DFT results

1. Imm2 Cu2GeTe3(101) on P-3m1 CaCd2As2(0001): r2SCAN+rVV10 (remark: this method failed a lab check: work of separation) work of separation 0.92 J/m²